DFT results

Compound, Symmetry, System, Method, Total spin moment per cell [μ_B], Maximum local spin moment [μ_B]
tin nitride, "I41/amd, #141", "Ga substitutional on Sn (4-fold site), substituted fraction x = 1/12", DFT-LDA, 0.997, 0.085
β-TaNO, "P21/c, #14", "Mo substitutional on Ta, substituted fraction x = 1/8", AM05+U, 1, 0.873
Ga4TeSeS2, "R3m, #160", "neutral Se vacancy defect, periodic cell with 32 atoms", PBE+D3(BJ), 0.061, 0.006
Li4H8O4Br3Cl, Pm, "Ni substituting for Li (site 3 of 3), 12.5% Ni", PBE+U, 1, 0.944